DFT results

Compound	Space group	Method	Result
rhombohedral Zr4SnS8	#166	DFT (r2SCAN)	ε_2^inter(3 eV) 7.9; ε_2^inter(5 eV) 6.0
orthorhombic WCr3B2	#42	DFT (r2SCAN)	ε_2^inter(0.5 eV) 79; ε_2^inter(0.75 eV) 43; ε_2^inter(1 eV) 30; ε_2^inter(1.25 eV) 28; ε_2^inter(1.5 eV) 33; ε_2^inter(2 eV) 31
hexagonal Sc4AlN3	#194	DFT (r2SCAN)	ε_2^inter(3 eV) 6.7; ε_2^inter(5 eV) 6.4
monoclinic Mg7Zn5	#12	DFT (r2SCAN)	ε_2^inter(3 eV) 5.9; ε_2^inter(5 eV) 1.1
tetragonal cuprous phosphate	#121	DFT (r2SCAN)	ε_2^inter(3 eV) 1.1; ε_2^inter(5 eV) 2.1
tetragonal HfNb2Mo3	#123	DFT (r2SCAN)	ε_2^inter(3 eV) 20; ε_2^inter(5 eV) 17
WCo	P63/mmc	DFT (r2SCAN)	ε_2^inter(0.5 eV) 96; ε_2^inter(0.75 eV) 77; ε_2^inter(1 eV) 57; ε_2^inter(1.25 eV) 47; ε_2^inter(1.5 eV) 41; ε_2^inter(2 eV) 29
Y4Se2S	R-3m	r2SCAN+rVV10	ε_2^inter(0.5 eV) 73; ε_2^inter(0.75 eV) 32; ε_2^inter(1 eV) 23; ε_2^inter(1.25 eV) 17; ε_2^inter(1.5 eV) 10; ε_2^inter(2 eV) 7.0
monoclinic YbCuW2O8	#13	DFT (r2SCAN)	ε_2^inter(3 eV) 4.1; ε_2^inter(5 eV) 3.9
tetragonal Mn2Co	#139	DFT (r2SCAN)	ε_2^inter(0.5 eV) 56; ε_2^inter(0.75 eV) 54; ε_2^inter(1 eV) 38; ε_2^inter(1.25 eV) 30; ε_2^inter(1.5 eV) 29; ε_2^inter(2 eV) 21
tetragonal BaScGa2	#123	DFT (r2SCAN)	ε_2^inter(3 eV) 11; ε_2^inter(5 eV) 7.4
FeCoAlB2	Amm2	DFT (r2SCAN)	ε_2^inter(0.5 eV) 28; ε_2^inter(0.75 eV) 28; ε_2^inter(1 eV) 18; ε_2^inter(1.25 eV) 14; ε_2^inter(1.5 eV) 14; ε_2^inter(2 eV) 15
tetragonal SrPt2SnGe	#129	DFT (r2SCAN)	ε_2^inter(3 eV) 5.8; ε_2^inter(5 eV) 6.6
orthorhombic Ba4ZnSi3	#25	DFT (r2SCAN)	ε_2^inter(0.5 eV) 25; ε_2^inter(0.75 eV) 19; ε_2^inter(1 eV) 15; ε_2^inter(1.25 eV) 15; ε_2^inter(1.5 eV) 13; ε_2^inter(2 eV) 12
tetragonal TiPd2Cu	#123	DFT (r2SCAN)	ε_2^inter(0.5 eV) 24; ε_2^inter(0.75 eV) 29; ε_2^inter(1 eV) 22; ε_2^inter(1.25 eV) 22; ε_2^inter(1.5 eV) 28; ε_2^inter(2 eV) 25
monoclinic Pd3PtGe	#12	DFT (r2SCAN)	ε_2^inter(0.5 eV) 85; ε_2^inter(0.75 eV) 65; ε_2^inter(1 eV) 41; ε_2^inter(1.25 eV) 30; ε_2^inter(1.5 eV) 26; ε_2^inter(2 eV) 17